Calculated properties

Within r2SCAN, Hf1 Mn1 O6 Pb2 (R3, No. 146) is found to have a density of 9.88 g/cm³ and a cohesive energy of 5.44 eV/atom.
Mn5 S3 Se2 (R3m, No. 160) was studied in HSE06, where its calculated band gap equals 3.1 eV.
Within r2SCAN, Cr1 Fe1 Ni2 (I4/mmm, No. 139) is found to have a largest atomic moment of 3.01 μB, a magnetisation of 0.00 T, a size of the spin polarisation at Fermi level of 0.0 % and a lead of parallel spins over the best other order of -226.1 meV per magnetic atom.
Within r2SCAN, Cd1 Na1 Rb1 Se2 (P3m1, No. 156) is found to have a formation energy of -1.1 eV per atom.
Within PBEsol, Reuss's bound at 300 K, Ir15 U3 Zr2 (P4/mmm, No. 123) is found to have a Reuss bulk modulus at 300 K by PBEsol of 291 GPa.
Within r²SCAN+rVV10, Rb3Mg2Cl2F9 (I4/mmm) is found to have a formation energy of -2.8 eV per atom.
Within HSE06, beta-P<sub>4</sub>S<sub>5</sub> is found to have a calculated least direct gap of 3.20 eV.
Within PBE, Be1 S2 Zn1 (I-42d, No. 122) is found to have a volume of 18 Å³ per atom.
Within GW (G0W0 from r²SCAN), As1 Cd1 Cs1 (P6<sub>3</sub>/mmc, No. 194) (start: r²SCAN) is found to have a calculated band gap of 0.5 eV.
Gd2AuScO6 (P-1) was studied in r2SCAN, where its net magnetic moment equals 0.0 μB per atom.
Within r2SCAN, La3 N5 W1 (Amm2, No. 38) is found to have a volume of 16 Å³ per atom.
Cs2CoMnO4 (I-4) was studied in r²SCAN+rVV10, where its largest atomic moment equals 3.14 μB, its magnetisation equals 0.00 T and its lead of parallel spins over the best other order equals -312 meV per magnetic atom.
Al1 Br5 I3 Li1 Si1 (P2<sub>1</sub>3, No. 198) was studied in r2SCAN, where its formation energy equals -1.0 eV per atom.
F1 Li4 Mn1 O4 (I-4, No. 82) was studied in HSE06, where its formation energy equals -2.1 eV per atom.
Bi2 C1 Ti2 Tl1 (P6<sub>3</sub>/mmc, No. 194) was studied in r2SCAN, where its shear modulus equals 17.4 GPa and its Young's modulus equals 47.9 GPa.
Ag1 La5 O7 S5 Ti2 (Pnma, No. 62) was studied in r2SCAN, where its share of O p in the valence edge equals 3 %.
When In1 Se1 (phase not stated) is measured, the density is 5.55 g/cm³. In1 Se1 (I-4, No. 82) was studied in vdW-DF3-opt2, where its density equals 5.76 g/cm³ and its energy above competing phases equals 76 meV/atom.
Ca1 O4 (I4<sub>1</sub>/amd, No. 141) was studied in r2SCAN, where its density equals 2.45 g/cm³, its energy above competing phases equals 125 meV/atom and its cohesive energy equals 3.87 eV/atom.
O11 Sr3 Tc2 Ti2 (Cmm2, No. 35) was studied in r²SCAN+U, where its formation energy equals -2.9 eV per atom.
Within r2SCAN, Co1 Mo1 N2 (P6<sub>3</sub>/mmc, No. 194) is found to have a largest atomic moment of 2.26 μB, a magnetisation of 0.00 T and a lead of parallel spins over the best other order of -79 meV per magnetic atom.
Within r²SCAN+U, Ce1 F6 Rb2 (Fm-3m, No. 225) is found to have a volume of 20 Å³ per atom.
Ni3 Rb1 S4 Tl1 (Cmmm, No. 65) was studied in r²SCAN+rVV10, where its formation energy equals -0.7 eV per atom.
Be2 N3 Tc1 (Cm, No. 8) (ISPIN = 1) was studied in r2SCAN, where its density equals 4.94 g/cm³, its cohesive energy equals 5.28 eV/atom and its states at Fermi level equals 0.266 per eV per atom.
Co2 H3 O8 V3 (R3, No. 146) was studied in r2SCAN, where its largest atomic moment equals 2.37 μB, its magnetisation equals 0.00 T and its lead of parallel spins over the best other order equals -94 meV per magnetic atom.
Al1 Ca2 Rh3 (P6<sub>3</sub>/mmc, No. 194) (ISPIN = 1) was studied in r2SCAN, where its formation energy equals -0.6 eV per atom.
Fe1 Mo2 O6 (P4<sub>2</sub>/mnm, No. 136) was studied in r2SCAN, where its largest atomic moment equals 3.57 μB, its magnetisation equals 0.48 T, its size of the spin polarisation at Fermi level equals 92 % and its lead of parallel spins over the best other order equals 4 meV per magnetic atom.
Within r²SCAN+rVV10, Cr1 K1 O6 V1 (P-1, No. 2) is found to have a shear modulus of 11.4 GPa and a Young's modulus of 29.9 GPa.
Within HSE06, Bi2 F7 Rb1 (C2/m, No. 12) is found to have a calculated least direct gap of 6.44 eV.
Lu1 O6 Sr2 Ta1 (Fm-3m, No. 225) was studied in r²SCANh, where its calculated least direct gap equals 4.96 eV, its density equals 7.41 g/cm³ and its energy above competing phases equals 50 meV/atom.
Within HSE06, Br3 P1 Sr3 (Pm-3m, No. 221) is found to have a calculated band gap of 2.3 eV.
Within HSE06, CaHfO3 (Cmcm) is found to have a calculated least direct gap of 4.87 eV.
Within PBEsol, harmonic, F2 K1 Na1 (Fd-3m, No. 227) (element: K) is found to have a lowest optical phonon at Γ (negative if imaginary) by PBEsol of 96 cm⁻¹, a highest phonon at Γ without the LO shift by PBEsol of 283 cm⁻¹, a lowest phonon among the waves that double the cell (negative if imaginary) by PBEsol of 75 cm⁻¹, a most imaginary phonon (negative, or 0 if there is none) by PBEsol of 0 cm⁻¹, a top of the phonon spectrum by PBEsol of 350 cm⁻¹ and a mean phonon frequency by PBEsol of 182 cm⁻¹.